second intermediate in the aqueous cleavage of the Ge-Ge bond of Ge(GeH3)(OH)2-GeH3 (a cluster model of germanium) by HF with H3O⁺, 3 further explicit waters, etchant at 1 mol/L, its parts already together, associative path; at this point: with the bond broken and a new group on the center; B3LYP-D4/C-PCM; Ge(central)–Ge(leaving) bond length 4.289 Å; new Ge–F bond length 1.803 Å; angle of the new bond relative to the bond to the leaving group 137 deg
second transition state in the aqueous cleavage of the Ge-Ge bond of Ge(OH)2-Ge on an edge of a ten-atom cage cut from germanium and capped with H, as on a (100) face (a cluster model of germanium) by HF, 3 further explicit waters, etchant at 1 mol/L, associative path; at this point: Ge-Ge breaks; B3LYP-D4/C-PCM; Ge(central)–Ge(leaving) bond length 3.573 Å; magnitude of the imaginary vibrational frequency 51 1/cm